DFT results

* BaSr3Pd4Ag2 [C2, #5]: GAM N(E) within ~0.4 eV of EF 0.426 states/eV per atom, excess enthalpy over a mechanical mixture of Immm Sr2Pd2Ag and Immm Ba2Pd2Ag 3.309 meV atom⁻¹
* ZrNi4Ga [F-43m, #216]: DFT (r2SCAN) N(E) within ~0.4 eV of EF 0.780 states/eV per atom